Computed values

Q: What does r2SCAN+rVV10 give for Cu(NH3)2Br [#15]?
A: The K/μ is 2.82, the longitudinal sound velocity is 2.96 km s⁻¹, the shear wave velocity is 1.45 km s⁻¹, the Debye velocity is 1.63 km s⁻¹, the Debye temperature T_D is 219 K and the lower limit of lattice thermal conductivity is 0.67 W/mK.

Q: What does r2SCAN+rVV10 give for C12H36AgBiI12N4 [#2]?
A: The electron effective mass is 1.80 m0.

Task: estimate the r²SCAN result for CaZn2GaGe [Imm2].
Answer: EFG V_zz (Ca) 1.09 ×10²¹ V/m², EFG asymmetry parameter η at the Ca site 0.13, magnitude of the Ca quadrupole coupling constant 1.07 MHz, highest Ca NQR frequency 0.229 MHz, EFG V_zz (Ga) -4.34 ×10²¹ V/m² and EFG asymmetry parameter η at the Ga site 0.94

Task: estimate the r2SCAN+rVV10 result for C11H16ClN5O2 [#9].
Answer: elastic tensor component C46 2.3 GPa

Task: estimate the r2SCAN+rVV10 result for Bi2Po3 [#166].
Answer: enthalpy of formation -0.16 eV/atom

Q: What does r2SCAN shifted to the HSE06 gap+SOC give for Sr3BiP [#14]?
A: The theoretical onset energy in excess of the band gap E_g is 0.35 eV, the direct absorption onset at α = 10 μm⁻¹ is 1.50 eV, the direct-transition absorption coefficient α(589 nm) is 21 per μm and the ideal solar conversion efficiency of a 0.5 micron thick PV cell without phonon-assisted absorption is 18.1 %.

Task: estimate the r²SCAN result for Zr4NiZn3 [P4/mmm].
Answer: magnetic moment per atom 0.00 μB per atom

Q: What does r²SCAN give for Pt2AuAl2 [#127]?
A: The mean Bader atomic volume of platinum is 23.6 Å³, the mean Bader atomic volume of gold is 19.4 Å³ and the mean Bader atomic volume of aluminum is 5.2 Å³.